DFT results

hydroxylated α-cristobalite SiO2(101) with 4.9 single silanols per nm², reaction O-Ni(acac)* + N2H4 → O-Ni(NHNH2)* + Hacac (co-reactant's ligand exchange; following O-H* + Ni(acac)2 → O-Ni(acac)* + Hacac; the grafted Ni is bonded to one O and one OH of the surface), 1.63 nm² cell by HSE06-D3(BJ)//r²SCAN+rVV10 (remark: r2SCAN+rVV10 missed its lab check on barriers; a spin crossing wasn't calculated) -> activation barrier (from the adsorbed state) 1.20 eV, transition-state energy (relative to the separated reactants) 0.26 eV, reverse barrier (largest rise from a minimum to a saddle) 0.00 eV, overall barrier (largest rise from any state to a later one, desorption included) 2.51 eV